We ran r²SCAN molecular dynamics on one impact of a neutral 50 eV Ar atom on bare Si(100) p(2x2) slab with tilted dimers (normal incidence, aimed 0.1 Å from the topmost Si atom, impact parameters 0.10 Å to top-layer Si and 1.82 Å to Si lying 1.4 Å below the top, slab temperature 0 K, depth measured from the topmost host atom (negative above it)) (remark: one trajectory, not a mean) and found that its potential energy gained by the system at time 33.1 fs is 4.93 eV, its potential energy gained by the system at time 65.4 fs is 15.38 eV, its potential energy gained by the system at time 148.3 fs is 24.97 eV, its potential energy gained by the system at time 226.3 fs is 20.42 eV, its potential energy gained by the system at time 283.3 fs is 17.65 eV and its potential energy gained by the system at time 337.3 fs is 17.21 eV.

When the recoil ejection of CuF from the surface of initially bare Cu(111), then modified (added F: 9.1 per nm²) (kick along the outward normal to the group CuF as a whole with ligands that it shared with its neighbours, which has 9 Cu-Cu, 1 Cu-F and 2 F-Cu bonds to the surface and whose Cu lies 1.33 Å below the highest atom, 0.66 nm² cell at 0 K, one trajectory after a recoil of 6.213 eV) is calculated with r²SCAN molecular dynamics (remark: may be off, as the trajectory didn't conserve energy well), the potential energy gained by the system at time 138.24 fs is 4.22 eV and the potential energy gained by the system at time 172.67 fs is 4.26 eV.

We ran r²SCAN molecular dynamics on the recoil ejection of O from the surface of SiO2 in the α-cristobalite phase with 4.9 F atoms per nm² on its (101) facet (kick 50° from the outward normal at a random open azimuth to the O atom, which has 2 O-Si bonds to the surface and lies 1.42 Å below the highest atom, 1.63 nm² cell at 0 K, one trajectory after a recoil of 14.05 eV) and found that its potential energy gained by the system at time 6.75 fs is 4.64 eV, its potential energy gained by the system at time 14.6 fs is 8.01 eV, its potential energy gained by the system at time 27.37 fs is 9.68 eV, its potential energy gained by the system at time 48.18 fs is 11.41 eV, its potential energy gained by the system at time 79.83 fs is 12.36 eV and its potential energy gained by the system at time 109.83 fs is 12.56 eV.

We ran r²SCAN molecular dynamics on one impact of a neutral 6.8 eV Xe atom on clean (111)-oriented platinum surface (θ_i = 45° from the normal, impact parameters b_1 = 0.97 Å and b_2 = 1.34 Å (both top-layer Pt), T_s = 0 K, depth = 0 at the topmost host atom, negative above) (remark: one trajectory, not a mean) and found that its potential energy gained by the system at time 369.3 fs is 0.93 eV.

We ran r²SCAN molecular dynamics on one impact of a neutral 15 eV He atom on clean (100)-oriented tungsten surface (incidence ⊥ surface, top-layer W 0.90 Å off the incident axis, another W 1.31 Å off it at depth 1.5 Å, slab T = 0 K, depth from the top host atom (+ below, − above)) (remark: one trajectory, not a mean) and found that its potential energy gained by the system at time 13.7 fs is 4.83 eV, its potential energy gained by the system at time 16.7 fs is 5.52 eV, its potential energy gained by the system at time 22.5 fs is 2.63 eV, its potential energy gained by the system at time 28.3 fs is 2.05 eV, its potential energy gained by the system at time 36 fs is 0.32 eV and its potential energy gained by the system at time 41 fs is 0.23 eV.

When the recoil ejection of O from the surface of bare amorphous HfO2 (PKA: outermost O with 2 O–Hf bonds to the surface, E_PKA = 10.46 eV, direction: outward normal, cell: 1.19 nm², temperature: 0 K, one trajectory) is calculated with r²SCAN molecular dynamics (remark: a learned potential made the glass), the potential energy gained by the system at time 63.8 fs is 9.31 eV.

When the recoil ejection of F from the surface of initially bare TiN(100), then modified (added F: 11.2 per nm²) (kick along the outward normal to the F atom, which has 1 F-Ti bond to the surface and is outermost, 0.71 nm² cell at 0 K, one trajectory after a recoil of 6.43 eV) is calculated with r²SCAN molecular dynamics, the potential energy gained by the system at time 7.01 fs is 1.71 eV, the potential energy gained by the system at time 15.71 fs is 3.51 eV, the potential energy gained by the system at time 25.03 fs is 4.56 eV, the potential energy gained by the system at time 39.22 fs is 5.22 eV and the potential energy gained by the system at time 55.82 fs is 5.48 eV.

When one impact of a neutral 25 eV Ar atom on clean (110)-oriented molybdenum surface (arriving at 90° to the surface plane, directed at a point 0.1 Å from the center of the broadest gap among the uppermost atoms, line of approach 1.56 and 1.72 Å from two top molybdenum atoms, target at 0 K, depths beneath the host's outermost atom, negative toward the vacuum) is calculated with r²SCAN molecular dynamics (remark: one trajectory, not a mean), the potential energy gained by the system at time 489.8 fs is 7.79 eV.